Simulation summary

Formula  Case  Functional  Minimum F–Ru separation [angstrom]  net Bader charge of the F solute atom [e]  Δδ_n (normal expansion, relative to clean GB) [angstrom]
F at the Σ7 (21-30)[0001] symmetric tilt grain boundary in hcp Ru  substituting for Ru, 1.64 solute atoms per nm²  DFT-r2SCAN  2.05  -0.72  -0.14